Simulation summary

Q: What does rev-vdW-DF2 give for Nb(cyclo[CCHCHCHCH]) adsorbed on Si-terminated NbSi2(10-12)?
A: The closest Nb(ads)–Si(surf) contact is 2.56 Å, the shortest bond between an Nb atom of the adsorbate and an Nb atom of the surface is 3.17 Å, the closest C(ads)–Si(surf) contact is 1.89 Å, the max. Nb-C bond length (adsorbate) is 2.44 Å and the largest C-C bond length inside the adsorbate is 1.45 Å.